Simulation summary

Crystal  Space group  System  Theory  Remark  Total magnetic moment per atom [μ_B/atom]
cubic GdVO3  No. 221  cell parameters taken from PrVO3  PBEsol  doubtful  1.3
FeIrPt6  I4/mmm  -  rMS-RPBEl  -  0.6
tetragonal CrPt  No. 123  [001] axis strained uniaxially by -2%  LDA  -  0.0
B19 TiAu  -  -  PBEsol  -  0.3
CsCl-type CoSi  No. 221  -  PBEsol  -  0.2
MnPtNi2  P4/mmm  -  LDA  doubtful  1.0
orthorhombic ScMnSe3  No. 62  -  MS1  -  0.8
hexagonal CrSn2  No. 180  -1.5% isotropic strain within the (0001) plane  r2SCAN+SOC  -  1.0
orthorhombic FeGaIn  No. 47  AFM stacking of FM (100) layers  r²SCAN  -  0.0
VCd3  Pm-3m  -1.5% uniaxial strain along [110]  AM05  not the ground state  0.6
tetragonal Ta2TiWCo8  No. 115  -  LAK  -  1.3
rhombohedral CuFe2IO6  No. 146  cell parameters taken from CuNi2IO6  r²SCAN  -  1.0